Calculated properties

According to DFT-r2SCAN, cubic Cr3Sb (Pm-3n) has a compression modulus of 75 GPa.
At the DFT-r2SCAN level, V2CuSn (P4/nmm) shows a maximum local magnetic moment of 2.27 μB, a net magnetization of 0.00 T and an absolute spin polarisation at the Fermi level of 0.00 %.
At the r2SCAN+rVV10 level, orthorhombic Pb2S (Pmma) shows a ΔE_f of -0.42 eV/atom.
At the DFT-r2SCAN level, orthorhombic AgPt3Ti2 (Pmmm) shows a ΔE_f of -0.81 eV/atom.
At the r2SCAN+rVV10 level, orthorhombic AsPZr (Pnma) shows a crystallographic density D_x of 6.06 g/cm³, an E_coh per atom of 5.21 eV/atom and a density of states at the Fermi energy of 0.105 per eV per atom.
According to r2SCAN+rVV10, trigonal Co3S5Ti (P-3m1) has a maximum local magnetic moment of 1.98 μB, a net magnetization of 0.02 T, an absolute spin polarisation at the Fermi level of 19 % and a ferromagnetic stabilization energy relative to the lowest competing magnetic order of -44 meV per magnetic atom.
According to r2SCAN+rVV10, TaVSbTe6 (P-31c) has a maximum local magnetic moment of 1.78 μB, a net magnetization of 0.00 T, an absolute spin polarisation at the Fermi level of 0.00 % and a ferromagnetic stabilization energy relative to the lowest competing magnetic order of -23 meV per magnetic atom.
According to DFT-r2SCAN, trigonal Cu2RhSc (P3) has a volume per atom of 14.1 Å³ per atom.
At the r2SCAN+rVV10 level, monoclinic Te5VY2 (C2/m) (remark: the magnetic order is undecided) shows a maximum local magnetic moment of 1.84 μB, a net magnetization of 0.00 T, an absolute spin polarisation at the Fermi level of 0.00 % and a ferromagnetic stabilization energy relative to the lowest competing magnetic order of -2 meV per magnetic atom.
At the r2SCAN+U level, Fe6In7AlO21 (P63/m) shows a shear modulus of elasticity of 78 GPa and a Young's modulus E of 206 GPa.
According to r2SCAN+rVV10, trigonal Hf3P2S3 (P3m1) has a crystallographic density D_x of 7.05 g/cm³, a formation energy with respect to competing phases of 44 meV atom⁻¹, an E_coh per atom of 6.09 eV/atom and a density of states at the Fermi energy of 0.14 per eV per atom.
At the a test of r2SCAN+U's magnetic order (no splitting calculated) level, tetragonal CuLu2O4 (I4/mmm) (remark: not an altermagnet) shows a mean AM spin splitting at the HSE06 level of 0.000 eV.